{"compound": "dissociation of cyclo[CH(SiH3)CHCHCHCH]* into cyclo[CH(SiH2)CHCHCHCH]* and H* on the Si-terminated IrSi(011) surface (axes b < a < c)", "method": "RPBE//rev-vdW-DF2", "remark": "it probably has a faster way to split; DFT didn't follow the whole path", "Ea from the adsorbed reactant [eV]": 0.94, "apparent activation energy relative to the gas-phase reactant [eV]": 0.50}
{"compound": "alpha-Al2O3", "space_group": "R-3c", "system": "Fe on Al's site, net spin 2 μB at charge +1 and 3 μB at charge 0, in a metastable form at charge 0", "method": "HSE06", "remark": "a lower electronic state was found; such barriers missed their lab check, and real ones can be far lower", "Eb,p (classical, CC diagram, q = 0 before capture) [eV]": 0.17, "nonradiative hole capture barrier in the Marcus approximation, charge state 0 before capture [eV]": 0.09}
{"compound": "polar o-phase (Pca21) Hf0.5Zr0.5O2 (111) film with 5 layers of metal ions and vacuum on both sides", "system": "polar axis c, Hf and Zr in alternate planes, 1×2 cell, with 1 × (OH⁻ added on the positive face and H⁺ added on the negative face) per 91 Å² cell", "method": "r2SCAN+rVV10", "remark": "not checked against measurements; includes the effect of the field from its faces' net charge", "slab energy in excess of the bulk crystal and free H2O at 0 K, divided by the total area of both surfaces [J/m2]": 1.414, "energy with respect to the bulk monoclinic (P21/c) phase and isolated H2O at 0 K [meV per cation]": 439.1, "H2O adsorption energy per pair of charges placed on the faces, relative to the clean slab (negative if exothermic) [eV]": -2.819}
{"compound": "gas-phase reaction Al(iPr-amd)(C2H5)2 → Al(CH3CH(CH3)NC(CH2)NCH(CH3)CH3)(C2H5) + C2H6", "system": "iPr-amd: N,N'-diisopropylacetamidinate", "method": "CCSD(T)//PBE0-D3(BJ)", "remark": "not checked against measurements", "reaction enthalpy at 298 K [kJ/mol]": 134.9}
{"compound": "the reaction IrH(CO)3* → Ir(CO)3* + H* on Ir(111)", "method": "RPBE//rev-vdW-DF2", "remark": "this method puts whole depositions too far uphill", "reaction energy with each species adsorbed separately [eV]": -0.15}
{"compound": "the gas-phase dissociative ionization e⁻ + GaH2(NEt2) → GaH2⁺ + NEt2 + 2 e⁻", "method": "ωB97M-V//ωB97X-D3(BJ)", "remark": "not checked against measurements", "minimum energy thermochemically required for the reaction at 0 K [eV]": 10.31}
{"compound": "α-cristobalite SiO2(101) with 4.9 single Si-OH groups per nm²", "system": "reaction O-H* + SiH(NMe2)3 → O-Si(NMe2)3* + H2 (first ligand exchange), 1.63 nm² cell", "method": "RPBE//r2SCAN+rVV10", "remark": "r2SCAN+rVV10 missed its lab check on barriers", "Ea from the adsorbed state [eV]": 1.82, "ETS relative to separated reactants [eV]": 2.13, "barrier for the back reaction of the adsorbed products [eV]": 2.68, "energetic span δE, max(Ej − Ei) with state j after state i, desorption included [eV]": 2.13}
{"compound": "4H-SiC (space group P6₃mc) with 0.781% of the Si atoms replaced by As (3.8×10²⁰ cm⁻³)", "system": "periodic array of neutral dopants, site beside 4 C (quasi-cubic), at the undoped r2SCAN lattice, site symmetry 3m, no spin-orbit coupling", "method": "LAK on r2SCAN geometries", "remark": "the same calculation in HSE06 missed its lab check; another form is close in energy, and other methods may prefer it; the Fermi level is uncertain", "EF − E_VBM [eV]": 3.176}
{"compound": "gas-phase dissociative ionization e⁻ + Hf(MeCp)2 → Hf(MeCp) + MeCp⁺ + 2 e⁻", "method": "ωB97M-V//ωB97X-D3(BJ)", "remark": "not checked against measurements; a ground state's spin is unsure", "minimum energy thermochemically required for the reaction at 0 K [eV]": 12.45}
{"compound": "CH2C(O)CHCO adsorbed on Ni(111)", "method": "rev-vdW-DF2", "remark": "this method missed its lab check", "formation energy w.r.t. CH4(g) + H2O(g) + H2(g) [eV]": 4.78}
{"compound": "near-interface trivalent carbon defect (C in place of a top-layer Si, bound to three C) in model 4 of the polar-face SiO2/4H-SiC stack", "system": "0.9 Å into the 4H-SiC from interface 1, the Si face, (0001), of 4H-SiC against SiO2, total charge 0, reaction: C• + HCl → C-Cl + H", "method": "HSE06 + transition-state theory with a kT/h prefactor", "remark": "one path at one site in one model; not checked against measurements", "log10(k_forward [s⁻¹]), ZPE included, at 125 °C": -2.9, "log10(k_forward [s⁻¹]), ZPE included, at 400 °C": 3.8, "log10 kr (s⁻¹, ZPE-corrected, T = 125 °C)": 9.8, "log10 kr (s⁻¹, ZPE-corrected, T = 400 °C)": 11.3}
{"compound": "rutile-type tantalum dioxide", "system": "r2SCAN structure", "method": "HSE06 + Boltzmann transport with a constant mean free path", "remark": "not checked against measurements; the lattice has imaginary phonons at 295 K in one or more functionals", "transverse Lorentz-force magnetoresistance Δρ/ρ (mean over three axes, B × MFP = 100 T nm) [%]": 0.20, "transverse Lorentz-force magnetoresistance Δρ/ρ (mean over three axes, B × MFP = 1000 T nm) [%]": 12, "longitudinal orbital MR ratio [ρ(B) − ρ(0)]/ρ(0) at Bℓ = 100 T nm, three-axis mean [%]": 0.079, "longitudinal orbital MR ratio [ρ(B) − ρ(0)]/ρ(0) at Bℓ = 1000 T nm, three-axis mean [%]": 3.4}